Simulation summary

## wurtzite AlSb (P63mc)
DFT (LDA) results
computed E_g^dir: 1.082 eV
lab value: AlSb (F-43m): smallest direct gap 2.22 eV (single crystal, 300 K, p-type, electroreflectance)

## O3-NaScO₂
DFT-HSE06 results
computed E_g^dir: 6.578 eV

## orthorhombic ZnSiN₂ (Pna2₁)
DFT-PBEsol results
computed E_g^dir: 3.508 eV

## tetragonal ordered PbZr₀.₅Ti₀.₅O₃ (P4mm), +2.4% equibiaxial strain in (001)
DFT (LDA) results
computed E_g^dir: 1.844 eV